First-principles data

| crystal | case | functional | remark | result |
|---|---|---|---|---|
| a-InGaZnO (In:Ga:Zn = 4:2:3) | nearest metal to an H on metal at an O vacancy holding one H (charge -1; with two electrons trapped on metals) | r²SCAN | such values missed their lab check; a learned potential made the glass; most sites may ionize in a larger cell; most sites are probably less stable than at charge +1 | absolute ⁶⁷Zn C_Q (mean of 8 sites where that metal is Zn) 21.5 MHz; 8-site minimum of the magnitude of C_Q = eQV_zz/h for Zn-67 where the atom in question is Zn 14.0 MHz; largest absolute ⁶⁷Zn NQCC (C_Q) of 8 sites with Zn in that position 31.9 MHz; 1σ width of the distribution of zinc-67 quadrupolar coupling (C_Q) magnitudes over 8 Zn sites 6.1 MHz |
| amorphous In-Ga-Zn oxide (In:Ga:Zn = 1:2:1) | nearest metal to an H on metal at an O vacancy holding one H (charge -1; with two electrons trapped on metals) | r²SCAN | such values missed their lab check; a learned potential made the glass; some sites may ionize in a larger cell; some sites include a lasting rearrangement of the glass; most sites are probably less stable than at charge +1 | absolute ⁶⁷Zn C_Q (mean of 9 sites where that metal is Zn) 17.9 MHz; 9-site minimum of the magnitude of C_Q = eQV_zz/h for Zn-67 where the atom in question is Zn 8.0 MHz; largest absolute ⁶⁷Zn NQCC (C_Q) of 9 sites with Zn in that position 27.3 MHz; 1σ width of the distribution of zinc-67 quadrupolar coupling (C_Q) magnitudes over 9 Zn sites 6.3 MHz; mean abs(C_Q) of ⁶⁷Zn over 5 sites coordinated by 3 O and 1 H 18.6 MHz; mean abs(C_Q) of ⁶⁷Zn over 4 sites coordinated by 4 O and 1 H 17.1 MHz |
| a-InGaZnO (In:Ga:Zn = 3:1:1) | nearest metal to an H on metal at interstitial H (charge -1) | r²SCAN | such values missed their lab check; a learned potential made the glass; some sites include a lasting rearrangement of the glass; most sites probably have a lower form | absolute ⁶⁷Zn C_Q (mean of 11 sites where that metal is Zn) 16.3 MHz; 11-site minimum of the magnitude of C_Q = eQV_zz/h for Zn-67 where the atom in question is Zn 9.6 MHz; largest absolute ⁶⁷Zn NQCC (C_Q) of 11 sites with Zn in that position 23.7 MHz; 1σ width of the distribution of zinc-67 quadrupolar coupling (C_Q) magnitudes over 11 Zn sites 4.9 MHz; mean abs(C_Q) of ⁶⁷Zn over 7 sites coordinated by 3 O and 1 H 15.8 MHz; mean abs(C_Q) of ⁶⁷Zn over 4 sites coordinated by 4 O and 1 H 17.3 MHz |
| amorphous InGaZnO4 of low density (5.24 g/cm³) | metal with a share of the trapped electrons at an O vacancy holding one H (charge -1; with two electrons trapped on metals) | HSE06 on r2SCAN geometries | such values missed their lab check; a learned potential made the glass; some sites may ionize in a larger cell; most sites are probably less stable than at charge +1 | absolute ⁶⁷Zn C_Q (mean of 11 sites where that metal is Zn) 22.0 MHz; 11-site minimum of the magnitude of C_Q = eQV_zz/h for Zn-67 where the atom in question is Zn 9.3 MHz; largest absolute ⁶⁷Zn NQCC (C_Q) of 11 sites with Zn in that position 47.5 MHz; 1σ width of the distribution of zinc-67 quadrupolar coupling (C_Q) magnitudes over 11 Zn sites 11.3 MHz; mean abs(C_Q) of ⁶⁷Zn over 3 sites coordinated by 2 O and 1 H 27.5 MHz; average absolute quadrupolar coupling constant C_Q of Zn-67, 7 sites bonded to 3 O 16.1 MHz |
| amorphous In-Ga-Zn oxide (In:Ga:Zn = 5:1:3) | metal atom (of those within 4 Å) whose 1s level changes most at an O vacancy (charge +2) | HSE06 on r2SCAN geometries | such values missed their lab check; a learned potential made the glass; most sites include a lasting rearrangement of the glass | absolute ⁶⁷Zn C_Q (mean of 13 sites where that metal is Zn) 37.8 MHz; 13-site minimum of the magnitude of C_Q = eQV_zz/h for Zn-67 where the atom in question is Zn 13.7 MHz; largest absolute ⁶⁷Zn NQCC (C_Q) of 13 sites with Zn in that position 56.5 MHz; 1σ width of the distribution of zinc-67 quadrupolar coupling (C_Q) magnitudes over 13 Zn sites 16.0 MHz; average absolute quadrupolar coupling constant C_Q of Zn-67, 6 sites bonded to 3 O 51.9 MHz; average absolute quadrupolar coupling constant C_Q of Zn-67, 6 sites bonded to 4 O 26.4 MHz |
| amorphous In-Zn oxide (In:Zn = 1:5) | nearest metal to an H on metal at an O vacancy holding two H (charge +2) | HSE06 on r2SCAN geometries | such values missed their lab check; a learned potential made the glass; some sites include a lasting rearrangement of the glass | absolute ⁶⁷Zn C_Q (mean of 5 sites where that metal is Zn) 13.8 MHz; 5-site minimum of the magnitude of C_Q = eQV_zz/h for Zn-67 where the atom in question is Zn 6.7 MHz; largest absolute ⁶⁷Zn NQCC (C_Q) of 5 sites with Zn in that position 22.9 MHz; 1σ width of the distribution of zinc-67 quadrupolar coupling (C_Q) magnitudes over 5 Zn sites 6.0 MHz |
| a-InGaZnO (In:Ga:Zn = 1:1:4) | nearest metal to an H on metal at an O vacancy holding one H (charge +1) | r²SCAN | such values missed their lab check; a learned potential made the glass; some sites include a lasting rearrangement of the glass | absolute ⁶⁷Zn C_Q (mean of 9 sites where that metal is Zn) 19.9 MHz; 9-site minimum of the magnitude of C_Q = eQV_zz/h for Zn-67 where the atom in question is Zn 5.8 MHz; largest absolute ⁶⁷Zn NQCC (C_Q) of 9 sites with Zn in that position 35.2 MHz; 1σ width of the distribution of zinc-67 quadrupolar coupling (C_Q) magnitudes over 9 Zn sites 8.9 MHz; arithmetic mean of the unsigned ⁷¹Ga quadrupole couplings C_Q (eQV_zz/h) at 8 such gallium sites 15.6 MHz; min abs(C_Q) of ⁷¹Ga for 8 sites with Ga as that atom 5.4 MHz |
| amorphous In-Ga-Zn oxide (In:Ga:Zn = 1:1:2) | nearest metal to an H on metal at an O vacancy holding two H (charge 0) | HSE06 on r2SCAN geometries | such values missed their lab check; a learned potential made the glass; some sites include a lasting rearrangement of the glass | absolute ⁶⁷Zn C_Q (mean of 7 sites where that metal is Zn) 20.0 MHz; 7-site minimum of the magnitude of C_Q = eQV_zz/h for Zn-67 where the atom in question is Zn 13.2 MHz; largest absolute ⁶⁷Zn NQCC (C_Q) of 7 sites with Zn in that position 34.0 MHz; 1σ width of the distribution of zinc-67 quadrupolar coupling (C_Q) magnitudes over 7 Zn sites 7.4 MHz |
| a-InGaZnO (In:Ga:Zn = 2:1:3) | nearest metal to an H on metal at an O vacancy holding one H (charge -1; with two electrons trapped on metals) | HSE06 on r2SCAN geometries | such values missed their lab check; a learned potential made the glass; most sites may ionize in a larger cell; some sites aren't minima in HSE06; some sites include a lasting rearrangement of the glass; most sites are probably less stable than at charge +1 | absolute ⁶⁷Zn C_Q (mean of 11 sites where that metal is Zn) 24.2 MHz; 11-site minimum of the magnitude of C_Q = eQV_zz/h for Zn-67 where the atom in question is Zn 10.1 MHz; largest absolute ⁶⁷Zn NQCC (C_Q) of 11 sites with Zn in that position 39.6 MHz; 1σ width of the distribution of zinc-67 quadrupolar coupling (C_Q) magnitudes over 11 Zn sites 8.5 MHz; mean abs(C_Q) of ⁶⁷Zn over 8 sites coordinated by 3 O and 1 H 24.4 MHz; mean abs(C_Q) of ⁶⁷Zn over 3 sites coordinated by 4 O and 1 H 23.8 MHz |